Computed values

ordered TaSe₀.₂₅S₂.₇₅ [Pm, No. 6], +2% (010) biaxial strain, out-of-plane dimension fixed by LDA -> density of states within about 0.4 eV of the Fermi energy 0.216 states/eV per atom
Ca2LaYGa4Si4 [C2/m] by r2SCAN+SOC -> density of states within about 0.4 eV of the Fermi energy 0.330 states/eV per atom
Au1 C4 Nb8 Sn3 [Imm2, No. 44], under 1.5 GPa by r2SCAN+SOC -> density of states within about 0.4 eV of the Fermi energy 0.481 states/eV per atom
Cu1 Pd2 Sn1 [Pmma, No. 51] by LDA -> density of states within about 0.4 eV of the Fermi energy 0.457 states/eV per atom